First-principles data

crystal	symmetry	functional	result
TiTa$_{2}$Rh$_{3}$	Cmmm	DFT (r2SCAN)	plasma frequency 4.94 eV; rms Fermi velocity 4.17 ×10⁵ m/s; resistivity times mean free path 9.86 ×10⁻¹⁶ Ω m²; lowest plasma frequency 3.69 eV; highest plasma frequency 5.47 eV; resistivity times mean free path along best axis 7.98 ×10⁻¹⁶ Ω m²
Cs3Ba2US6	C2/m	r²SCAN+rVV10	volume 33.5 Å³ per atom
Mg7Ga2Al2	P-1	DFT (r2SCAN)	permittivity at 633 nm (ε1) -27; permittivity at 633 nm (ε2) 32
Cr$_{6}$Rh$_{5}$Pt	Immm	DFT (r2SCAN)	nearest neighbours (Cr–Rh) 2.65 Å; nearest neighbours (Cr–Pt) 2.69 Å
YNi$_{2}$Cu	R$\bar{3}$m	DFT (r2SCAN)	elastic constant (C11) 210 GPa; elastic constant (C12) 104 GPa; elastic constant (C13) 91.1 GPa; elastic constant (C33) 219 GPa; elastic constant (C44) 43.9 GPa; elastic constant (C14) 7.2 GPa
AgInF4	P21/c	DFT (r2SCAN)	electrons per atom (filled shells, Ag 4d) 9.9; band centre from the valence band top (filled shells, Ag 4d) -1.12 eV; electrons per atom (filled shells, In 5s) 0.4; band centre from the valence band top (filled shells, In 5s) -7.16 eV; electrons per atom (filled shells, In 5p) 0.5; band centre from the valence band top (filled shells, In 5p) -5.51 eV
Mo2Be3B2	C2/m	DFT (r2SCAN)	colour CIELAB (L*) 77; colour CIELAB (a*) 0.00; colour CIELAB (b*) 5; colour CIELAB (C*) 5
InTi$_{3}$N$_{2}$	P6$_{3}$/mmc	DFT (r2SCAN)	electrons per atom (filled shells, In 5s) 1.1; band centre from the Fermi level (filled shells, In 5s) -6.06 eV; electrons per atom (filled shells, In 5p) 2.3; band centre from the Fermi level (filled shells, In 5p) -3.40 eV; electrons per atom (filled shells, Ti 3d) 2.7; band centre from the Fermi level (filled shells, Ti 3d) -2.98 eV
La$_{3}$SbPN	P2$_{1}$/m	r²SCAN+rVV10	states at the Fermi level per eV per atom of its element (La 5d) 0.010; states at the Fermi level per eV per atom of its element (La 4f) 0.003; states at the Fermi level per eV per atom of its element (Sb 5s) 0.00; states at the Fermi level per eV per atom of its element (Sb 5p) 0.034; states at the Fermi level per eV per atom of its element (P 3p) 0.007; states at the Fermi level per eV per atom of its element (N 2p) 0.002
GdUIr$_{2}$	P2$_{1}$/m	DFT (r2SCAN)	volume 21.4 Å³ per atom
ZrBr$_{2}$	R3m	r²SCAN+rVV10	mean electron effective mass 0.69 electron masses
TlAtO$_{3}$	R3m	DFT (r2SCAN)	mean Bader basin volume (Tl) 27.0 Å³; mean Bader basin volume (At) 15.4 Å³; mean Bader basin volume (O) 15.0 Å³
K$_{2}$CdCl$_{3}$F	Immm	hybrid DFT (HSE06)	computed least direct gap 5.40 eV; computed band gap with spin-orbit coupling 5.06 eV
Y$_{3}$Mg$_{3}$Pd$_{2}$Zn	P$\bar{6}$2m	DFT (r2SCAN)	volume 21.9 Å³ per atom
Sr$_{2}$V$_{3}$O$_{8}$	C2/m	r²SCAN+U	mean electron effective mass 2.80 electron masses
LaYBiAs	R3m	r²SCAN+rVV10	absorption of a small sphere in water (400 to 700 nm) 11 μm²/μm³; absorption of a small sphere in water (700 to 1350 nm) 5.3 μm²/μm³
Rb$_{3}$La$_{3}$HfS$_{8}$	R$\bar{3}$m	r²SCAN+rVV10	electrons per atom (filled shells, S 3p) 4.9; band centre from the valence band top (filled shells, S 3p) -1.23 eV
Cs2Zn3PuF12	C2/m	r²SCAN+U	electrons per atom (filled shells, Cs 5p) 6.0; band centre from the valence band top (filled shells, Cs 5p) -6.77 eV; electrons per atom (filled shells, Zn 3d) 9.9; band centre from the valence band top (filled shells, Zn 3d) -3.66 eV; electrons per atom (filled shells, Pu 6d) 1.1; band centre from the valence band top (filled shells, Pu 6d) -4.98 eV
Ag$_{4}$AuBr$_{5}$	R3m	r²SCAN+SOC	valence spin splitting 38 meV; valence spin splitting coefficient α 1.5 eV Å; conduction spin splitting 32 meV; conduction spin splitting coefficient α 1.5 eV Å
VNi$_{2}$Pt	I$\bar{4}$m2	DFT (r2SCAN)	electrons per atom (filled shells, V 3d) 3.9; band centre from the Fermi level (filled shells, V 3d) -2.48 eV; electrons per atom (filled shells, Ni 3d) 8.8; band centre from the Fermi level (filled shells, Ni 3d) -1.94 eV; electrons per atom (filled shells, Pt 5d) 8.9; band centre from the Fermi level (filled shells, Pt 5d) -4.46 eV
SrCuW2O8	P-1	r²SCAN+U	field gradient Vzz (Sr) 7.79 ×10²¹ V/m²; field gradient's asymmetry (Sr) 0.62; quadrupole coupling size (Sr) 57.4 MHz; highest NQR line (Sr) 9.27 MHz; field gradient Vzz (Cu) -13.2 ×10²¹ V/m²; field gradient's asymmetry (Cu) 0.13
Tl2SmHoS4	P2/m	r²SCAN+rVV10	volume 26.1 Å³ per atom
Na2UO3	C2/m	r²SCAN+U	other spins edge below the valence band top 2.79 eV; other spins edge above the conduction band bottom 0.66 eV
MnV$_{2}$O$_{6}$	P$\bar{3}$1m	hybrid DFT (HSE06)	sizes of the largest moments within atomic spheres (Mn) 4.11 μB